InSbO₃ (R3̄, no. 148), 2D sheet, 3 ML / MS0 (remark: doubtful) / average electron effective mass: 1.91 m₀
Li₂RuSnO₆ (100) surface (Pnn2, no. 34), thickness t = 9.8 Å / HSE06 / ionization potential (IP): 7.0 eV
Ta₅RhPt₄ (P4/mmm, no. 123) / MACE-MPA-0 (machine-learned potential) (remark: without LO-TO splitting) / highest optical phonon frequency at Γ: 175 cm-1
InSiTe₃ (P3̄1m, no. 162), Tl_Si, x_Tl = 16.7% / HSE06+D3(BJ) / calculated width of the largest electronic gap close to EF: 0.304 eV / calculated gap between the highest occupied and lowest unoccupied levels: 0.000 eV
NiAl₄ (I4/mmm, no. 139) / HSE12s (remark: doubtful) / average DOS within approximately ±0.4 eV of the Fermi level: 0.316 states/eV per atom
GdCu₂Si₂ (100) surface (I4/mmm, no. 139), thickness t = 7.9 Å / MACE-MPA-0 (machine-learned potential) / surface energy γ: 1.5 J/m2
WAs (Pnma, no. 62) / SevenNet-l3i5 (machine-learned potential) / average volume per atom: 17 Å³ per atom
Zr2V3Ir (R-3m) / AM05 / average volume per atom: 16 Å³ per atom
Sr₅CaSe₆ (P6̄2m, no. 189) / HSE06 / CaSe–SrSe mixing energy (P63/mmc endmembers as reference): 6.164 meV/atom
RbNaCdO₂, thin film exposing the (001) face, film thickness ~7 Å, plane indexed on the ordered lattice, Cs replacing the outermost Rb atoms / GGA-PBEsol / ionization potential (IP): 3.5 eV
YAl₂InN₄ (P2/m, no. 10) / PET-OMat-S+D3(BJ) (machine-learned potential) / Debye temperature ΘD from the average sound velocity: 682.1 K
La₆RhCo₂ (P3̄1m, no. 162) / GGA-PBEsol / average volume per atom: 30 Å³ per atom